Simulation summary

Crystal, Space group, Case, Method, Theoretical band gap [eV], lab value
Hf5C4N, -, "(100)-oriented film, approximately 11 Å thick, {310} in cubic notation, with oxygen replacing the outermost carbon", PBEsol, 0.00, -
Ba2SrZn(110), P4mm, 5.7 Å thick film, vdW-DF2, 0.00, -
Sr2NH, R-3m, "(10-10) surface, 5.4 Å film", GW (G0W0 from r2SCAN), 0.66, -
TaWMo, Fmm2, -, r2SCAN, 0.00, -
Ca2In2S5, P-3m1, -, r2SCAN+D3(BJ), 1.16, -
La6CSb2, Fm-3m, -, PBEsol, 0.00, -
SrAg2GaSi(100), I4mm, 8.9 Å thick film, HSE06, 0.00, -
V5Mo4Rh(101), P4/mmm, 11.9 Å thick film, MS-B86bl, 0.00, -
MgZrRh(100), P4/nmm, 9.7 Å thick film, HSE06, 0.00, -
V3Cr4(11-20), R3m, 4.0 Å thick film, HISS, 0.00, -
EuGa, C2/m, -, PBEsol, 0.00, -
PbCd3S4(010), Cm, 10.5 Å thick film, HSE06, 2.31, -
TlBr, Cmcm, "free-standing 2D crystal, 1L nanosheet", HSE06, 3.86, bulk TlBr (Pm-3m): band gap 2.8 eV
AuBiO2(001), P2_1/m, 11.8 Å thick film, HSE06, 2.46, -
K4Mg4As2BiSb, I4mm, -, HLE17, 1.50, -
La2Ni2Zn, C2/m, -, optB88-vdW, 0.00, -